First-principles data

| formula | system | method | remark | Bader charge of the reacting N atom at the transition state [e] | Bader charge of the reacting H atom at the transition state [e] | Bader charge of the reacting Ru atom at the transition state [e] | Bader charge of the reacting C atom at the transition state [e] |
|---|---|---|---|---|---|---|---|
| amorphous Si3N4 with 4.3 NH2 and 4.3 NH per nm² | reaction N-H* + Ru(EtCp)2 → N-Ru(EtCp)* + EtCpH (Ru(EtCp)2 = bis(ethylcyclopentadienyl)ruthenium) at a full inhibitor layer of CF3COOH (bound by CF3COOH + NH2* → C2O2F3* + NH3; 3.4 per nm²), 1.16 nm² cell | r2SCAN+rVV10 | one patch of a glass that a learned potential made; the slab has a lower form | -1.65 | 0.36 | 0.79 | -0.19 |